DFT results

adsorption of AlCl3 on Ta-terminated θ-TaN(0001) (bare) (undissociated, 1.12 molecules/nm²) was studied in r²SCAN+rVV10 (remark: the surface is metastable, as it has a lower form; at best metastable, as a reacted form is lower in r2SCAN+rVV10), where its shortest bond from adsorbate Cl to surface Ta equals 2.75 Å, its shortest bond from adsorbate Al to surface Ta equals 2.76 Å and its largest adsorption-induced change in Al-Cl bond length equals 0.116 Å.